Si0.5Ge0.5(100)-(2×1) with one Cl on each dimer atom versus amorphous SiO2 with 4.1 OH per nm², initial uptake of GeCl4 with no inhibitor, precursor at 10 Pa / transition-state theory on optB88-vdW//r²SCAN+rVV10 (no better than guessing on published processes) (remark: r2SCAN+rVV10 missed its lab check on sticking probabilities; first steps on ideal surfaces, not a film's selectivity; one patch of a glass that a learned potential made; the limits are for a further step that takes 1 s or no time; the reference surface relaxed to a lower form; the slab has a lower form; this approach missed its lab check on selectivity; uptake on Cl-terminated SiGe may be too low; uptake on SiO2 may be too high) / lower bound on log10 S at 400 °C (S being the uptake rate on Cl-terminated SiGe divided by that on SiO2): -14.2 / lower bound on log10 S at 500 °C (S being the uptake rate on Cl-terminated SiGe divided by that on SiO2): -14.0 / lower bound on log10 S at 600 °C (S being the uptake rate on Cl-terminated SiGe divided by that on SiO2): -13.8 / upper bound on log₁₀[r_uptake(Cl-terminated SiGe)/r_uptake(SiO2)] at T = 400 °C: -12.8 / upper bound on log₁₀[r_uptake(Cl-terminated SiGe)/r_uptake(SiO2)] at T = 500 °C: -11.0 / upper bound on log₁₀[r_uptake(Cl-terminated SiGe)/r_uptake(SiO2)] at T = 600 °C: -9.7